Simulation summary

Q: What does ωB97X-D3(BJ) give for the gas-phase conversion of TaBr3F2 to TaBr2F3 via protonolysis by HF with release of HBr?
A: The length of the newly formed Ta–F bond in the first product is 1.88 angstrom, the MBO of the newly formed Ta–F bond in product 1 is 1.05, the q_Hirshfeld(Ta) in product 1 is 0.77 e, the d(H–Br) of the new bond in the second product is 1.42 angstrom and the Mayer bond order (MBO) of the newly formed H–Br bond in the second product is 0.99.